We ran HSE on Sc2Mn2PbSi in No. 74 and found that its average volume per atom is 20.1 Å³ per atom.